SOGGA run on monoclinic Ba₂SrIn₂AsP₃ (space group Cm) (remark: doubtful: the gap is so narrow that the bands may be crossed or inverted) finished: computed band gap E_g = 0.04 eV
hybrid DFT (HSE06) run on tetragonal TiSnO₄ (space group I4̄m2), superlattice with a 1 + 1 repeat finished: computed band gap E_g = 3.93 eV
hybrid DFT (HSE06) run on SrCaAuAg (space group F-43m) finished: computed band gap E_g = 0.00 eV
evGW@r²SCAN run on tetragonal Sc₃InN₄ (space group I4/mmm), under an applied pressure of 1.5 GPa finished: computed band gap E_g = 1.94 eV
hybrid DFT (HSE06) run on monoclinic Cu₄SiGeS₆ (space group Cm) finished: computed band gap E_g = 0.76 eV
DD-r²SCANH run on trigonal ZnHfN₂ (space group P3m1) finished: computed band gap E_g = 3.50 eV
hybrid DFT (HSE06) run on LaO (space group Fm-3m) finished: computed band gap E_g = 0.00 eV [measured: band gap 0 eV (NaCl type, metallic, no gap)]
DFT-PBEsol run on TiWRuC (space group P-6m2) finished: computed band gap E_g = 0.00 eV